{"compound": "Lu2Ni2O7", "space_group": "#227", "method": "r2SCAN", "me* [m_e]": 0.84}
{"compound": "L10 FeNi2Ga", "space_group": "#139", "method": "r2SCAN", "remark": "doubtful: it relaxed to a cell whose proportions differ from the given one's by over 8%", "net magnetic moment μ [μ_B/atom]": 1.01, "experimental value": "FeNi2Ga (orthorhombic martensite): saturation moment per atom = 0.792 μB (5 K)"}
{"compound": "Sc2FeZn4Ge2", "space_group": "#139", "system": "spins alternating (001) planes", "method": "r2SCAN", "lattice parameter along the a axis [Å]": 3.905, "c [Å]": 19.95, "density ρ [g/cm³]": 6.031, "⟨dNN⟩ [Å]": 2.599}
{"compound": "Mg2Pt9Ni", "space_group": "#123", "method": "PET-OMat-S (machine-learned potential)", "enthalpy of formation [eV/atom]": -0.42}
{"compound": "Sr6AsP2At3", "space_group": "C2/c", "method": "HSE06", "configurational energy relative to the ordered C2/m structure containing 67% unlike pairs [meV/atom]": 0.000}
{"compound": "Ta6WSi", "space_group": "Pm-3", "method": "r2SCAN", "bulk modulus [GPa]": 213}
{"compound": "IrPt4Ag3", "space_group": "#156", "system": "+1.5% biaxial strain in the (0001) plane", "method": "MGGAC", "calculated band-gap energy [eV]": 0.00}
{"compound": "RhSb3Se3S5", "space_group": "#8", "method": "r2SCAN+rVV10", "enthalpy of formation [eV/atom]": -0.33}